Calculated properties

r²SCAN+D3(BJ) gives ordered In$_{0.5}$Al$_{0.5}$Cl$_{3}$ (C2) (+1% biaxial strain in the (001) plane) (remark: without LO-TO splitting) a highest-frequency Γ mode without LO–TO splitting of 369 cm⁻¹.

LC-ωPBE gives Cs$_{2}$RbMg$_{3}$H$_{9}$ (R$\bar{3}$m) (-3% uniaxial strain along [11-20]) (remark: without LO-TO splitting) a highest-frequency Γ mode without LO–TO splitting of 1331 cm⁻¹.

r2SCAN gives Hg$_{2}$Zn$_{4}$S$_{3}$Se$_{3}$ (P3m1) (+2% uniaxial strain along [0001], other dimensions held) (remark: without LO-TO splitting) a highest-frequency Γ mode without LO–TO splitting of 320 cm⁻¹.

PBEsol gives Cu$_{2}$ZnPbO$_{4}$ (C2/m) (remark: without LO-TO splitting) a highest-frequency Γ mode without LO–TO splitting of 636 cm⁻¹.

HSE06 predicts that Ca₂AgCuAs₂ (P-6m2, hexagonal) (remark: without LO-TO splitting) has a highest-frequency Γ mode without LO–TO splitting of 241 cm⁻¹.

PET-MAD-S 1.6 (machine-learned potential) gives ordered In$_{0.4}$Ga$_{0.6}$P$_{0.8}$Sb$_{0.2}$ (R3m) (remark: without LO-TO splitting) a highest-frequency Γ mode without LO–TO splitting of 373 cm⁻¹.

PBEsol predicts that La$_{2}$PtCu (Amm2) (remark: without LO-TO splitting) has a highest-frequency Γ mode without LO–TO splitting of 138 cm⁻¹.

vdW-DF3-opt2 predicts that ordered Cs$_{0.5}$Rb$_{0.5}$HBr$_{2}$ (I422) (remark: without LO-TO splitting) has a highest-frequency Γ mode without LO–TO splitting of 906 cm⁻¹.

PET-OMat-S (machine-learned potential) gives MoPt$_{4}$ (I4/m) (+0.5% biaxial strain in the (001) plane) (remark: without LO-TO splitting) a highest-frequency Γ mode without LO–TO splitting of 164 cm⁻¹.

HISS+SOC predicts that CsMgAgS$_{2}$ (Cmme) (remark: without LO-TO splitting) has a highest-frequency Γ mode without LO–TO splitting of 390 cm⁻¹.

PET-OMat-S (machine-learned potential) gives Tl2SnMg2Te4 (C2/m) (remark: without LO-TO splitting) a highest-frequency Γ mode without LO–TO splitting of 269 cm⁻¹.

PBEsol predicts that Cd$_{2}$HgS$_{2}$Te (P3m1) (remark: without LO-TO splitting) has a highest-frequency Γ mode without LO–TO splitting of 284 cm⁻¹.

r2SCAN predicts that W2MoGeC4 (P3m1) (on the lattice of W2MoSiC4) (remark: without LO-TO splitting) has a highest-frequency Γ mode without LO–TO splitting of 759 cm⁻¹.

LDA predicts that TaCuSn (P6$_{3}$/mmc) (remark: without LO-TO splitting) has a highest-frequency Γ mode without LO–TO splitting of 221 cm⁻¹.

PBEsol predicts that Bi$_{2}$O$_{2}$Se (bismuth oxyselenide) (I4/mmm) (+1% biaxial strain in the (100) plane) (remark: without LO-TO splitting) has a highest-frequency Γ mode without LO–TO splitting of 427 cm⁻¹.

PBEsol gives RbPtO6Br (P312) (on the lattice of RbPtO6I) (remark: without LO-TO splitting) a highest-frequency Γ mode without LO–TO splitting of 661 cm⁻¹.